First-principles data

Calculations on Ni on Ga's site at the Ga core of the 30° Shockley partial in GaAs (space group F-43m) (Burgers vector 1/6⟨112⟩, line along ⟨110⟩, glide plane (111), core structure: glide set, with its core atoms paired along the line, one defect per 16.0 Å of line) with dielectric-dependent r2SCAN hybrid on r2SCAN geometries (remark: the same calculation in r2SCAN missed its lab check in Si) yield a binding energy to the dislocation (positive if they attract, Fermi level at mid-gap, charge 0 at the core and -1 in the bulk) of 0.33 eV.

With dielectric-dependent r2SCAN hybrid on r2SCAN geometries, we obtain for Al_Ge at a Lomer edge dislocation in cubic Ge (germanium) (space group Fd-3m, cubic) (Burgers vector 1/2⟨110⟩, line along ⟨110⟩, glide plane (001), core structure: 5/7 ring, one defect per 16.1 Å of line) (remark: the same calculation in r2SCAN missed its lab check in Si; an electronic state is unsure; the crystal between the cell's cores is strongly sheared) a binding energy to the dislocation (positive if they attract, charge -1) of 0.61 eV.

Calculations on Si-site Mg at the Si-core 30° partial (Shockley type, basal plane) in hexagonal SiC (silicon carbide) (space group P63mc, hexagonal) (4H polytype, Burgers vector 1/3⟨1-100⟩, line along ⟨11-20⟩, glide plane (0001), core structure: glide set, with its core atoms paired along the line, one defect per 12.3 Å of line) with DFT-r2SCAN (remark: this method missed its lab check in Si) yield a binding energy to the dislocation (positive if they attract, Fermi level at mid-gap, charge 0 at the core and -2 in the bulk) of 1.30 eV, a binding energy to the dislocation (positive if they attract, charge 0) of 2.60 eV, a binding energy to the dislocation (positive if they attract, charge -1) of 1.08 eV and a binding energy to the dislocation (positive if they attract, charge -2) of 0.76 eV.

With dielectric-dependent r2SCAN hybrid on r2SCAN geometries, we obtain for Pt_i at the core of the undissociated 60° dislocation in cubic Si (silicon) (space group Fd-3m, cubic) (Burgers vector 1/2⟨110⟩, line along ⟨110⟩, glide plane (111), core structure: glide set, with a 5/7 ring and its core atoms paired along the line, one defect per 15.4 Å of line) (remark: the same calculation in r2SCAN missed its lab check) a binding energy to the dislocation (positive if they attract, charge 0) of 1.44 eV.

Calculations on Zn on Ga's site at the Ga core of the Lomer edge dislocation in GaP (space group F-43m) (Burgers vector 1/2⟨110⟩, line along ⟨110⟩, glide plane (001), core structure: 5/7 ring, one defect per 15.4 Å of line) with HSE06 on r2SCAN geometries (remark: the same calculation in r2SCAN missed its lab check in Si; may be much too strong, as the cell's other dislocations add to the shear; includes the potential of a charged line, which depends on the cell; the crystal between the cell's cores is strongly sheared) yield a binding energy to the dislocation (positive if they attract, Fermi level 0.5 eV above the valence band) of 0.61 eV and a binding energy to the dislocation (positive if they attract, Fermi level 1.59 eV above the valence band) of 0.07 eV.

Calculations on N-site S at a full basal ⟨a⟩ screw dislocation in hexagonal GaN (gallium nitride) (space group P63mc, hexagonal) (Burgers vector 1/3⟨11-20⟩, line along ⟨11-20⟩, core structure: shuffle set, in the middle of a six-membered ring, one defect per 12.7 Å of line) with dielectric-dependent r2SCAN hybrid on r2SCAN geometries (remark: the same calculation in r2SCAN missed its lab check in Si) yield a binding energy to the dislocation (positive if they attract, charge +1) of 0.98 eV.